{"compound": "FeCoSi", "space_group": "Pnma, no. 62", "method": "DFT (r2SCAN)", "largest atomic moment [μB]": 2.61, "magnetisation [T]": 1.21, "size of the spin polarisation at Fermi level [%]": 46, "lead of parallel spins over the best other order [meV per magnetic atom]": 41}
{"compound": "Zr5Mo11TcSbO48", "space_group": "Cm, no. 8", "method": "r²SCAN+rVV10", "shear modulus [GPa]": 20, "Young's modulus [GPa]": 50}
{"compound": "Ba19Se21", "space_group": "P-1, no. 2", "method": "r²SCAN+rVV10", "volume [Å³/atom]": 36}
{"compound": "Na2TiGeO5", "space_group": "P4/nmm", "method": "derived from HSE06, and from the study of self-trapping (r²SCAN, with the carrier's self-interaction removed), with any spin-orbit correction", "calculated band gap, with any spin-orbit shift, less the depth of the self-trapped hole's level [eV]": 3.73}
{"compound": "Th2ZrN4", "space_group": "Pbam, no. 55", "method": "DFT (r2SCAN)", "net moment [μB/atom]": 0.0}
{"compound": "GaAl4As5", "space_group": "Cmc21", "method": "r²SCAN+rVV10", "energy of formation [eV/atom]": -0.6}
{"compound": "SrNb6O16", "space_group": "Cm, no. 8", "method": "hybrid DFT (HSE06)", "calculated least direct gap [eV]": 4.35}
{"compound": "ScAl13As14", "space_group": "R3, no. 146", "method": "hybrid DFT (HSE06)", "calculated band gap [eV]": 2.2}
{"compound": "TlCa15YSi7O32", "space_group": "Pm, no. 6", "method": "PBE0", "calculated band gap [eV]": 5.3}
{"compound": "Ca2In2AlAs3Te", "space_group": "P63mc, no. 186", "method": "r²SCAN+rVV10", "density [g/cm³]": 4.75, "cohesive energy [eV/atom]": 3.73}
{"compound": "LiMgRhSn", "space_group": "F-43m", "method": "hybrid DFT (HSE06)", "calculated band gap [eV]": 0.0}
{"compound": "V19S36", "space_group": "P1, no. 1", "method": "DFT (r2SCAN)", "lead of parallel spins over the best other order [meV per magnetic atom]": 7}